DFT results

Q: What does DFT (r2SCAN) give for a Ga atom (bonded to 4 O; 2.55 Å from the defect) at interstitial H (charge -1; as H on metal; nearest metals In at 1.8 Å, Ga at 1.9 Å, Ga at 2.5 Å, Ga at 2.8 Å and In at 3.8 Å) in InGaZnO$_4$ (amorphous, quench rate = 3 K/ps) (remark: not checked against measurements; a learned potential made the glass; usually not the lowest form at this charge; includes a lasting rearrangement of the glass; without the cell's charged background, about 0.2 eV higher per unit of positive charge; with the core hole its sign may differ)?
A: The Ga 1s binding energy shift in the initial-state approximation, relative to the Ga mean in the pristine film is 0.02 eV and the initial-state Ga 1s core-level binding energy shift relative to the same atom in the defect-free structure is -0.23 eV.